Simulation summary

NiPtSe<sub>2</sub>, sheet
functional: rSCAN
remark: doubtful: it includes the strain energy of another functional's geometry
formation energy: -0.20 eV per atom

ordered Ga<sub>0.5</sub>Al<sub>0.5</sub>As<sub>0.5</sub>P<sub>0.5</sub> (P-4m2, No. 115), superlattice with 2/2 periodicity
functional: MACE-MPA-0+D3(BJ) (machine-learned potential)
volume: 21.4 Å³ per atom

Mg<sub>3</sub>AsP (P-3m1, No. 164), superlattice with 2/2 periodicity
functional: GLLB-SC
mean electron effective mass: 0.35 electron masses

tantalum(IV) sulfide, sheet, parallel-stacked bilayer with S in the hollow position
functional: DFT-LDA
work function: 6.25 eV

ScLiSeS (P3m1, No. 156), superlattice with 2/2 periodicity
functional: DFT (PBEsol)
density: 3.070 g/cm³
mean distance to the nearest neighbour: 2.500 Å
lattice constant a: 4.458 Å
lattice constant c: 10.24 Å
mean distance from S to its 5 nearest neighbours: 2.535 Å
mean distance from Se to its 5 nearest neighbours: 2.603 Å

ordered In<sub>0.5</sub>Ga<sub>0.5</sub>P<sub>0.5</sub>Sb<sub>0.5</sub> (P3m1, No. 156)
functional: PET-MAD-S 1.6 (machine-learned potential)
volume: 27.4 Å³ per atom

molybdenum(IV) telluride, sheet
functional: r²SCAN+rVV10
remark: doubtful: it includes the strain energy of another functional's geometry
formation energy: -0.22 eV per atom

SnPbSSe (Pmm2, No. 25)
functional: MACE-MPA-0 (machine-learned potential)
elastic Debye temperature: 157.9 K